DFT results

At the B3LYP-D4/C-PCM level, the second transition state in the aqueous cleavage of the In-O bond of In(OH)2(H2O)-OIn(OH)2(H2O) (a cluster model of In2O3) by NH2OH (by its O) (3 further explicit waters, etchant at 1 mol/L, a path on which the metal first binds the new group; at this point: In-O forms and In-N breaks) shows an In(central)–O(leaving) bond length of 2.161 angstrom, an imaginary-mode frequency ν_i (magnitude) of 134 cm⁻¹, an In-O distance (forming bond) of 2.344 angstrom and an angle between the incoming and leaving groups at the reaction center of 87 degrees.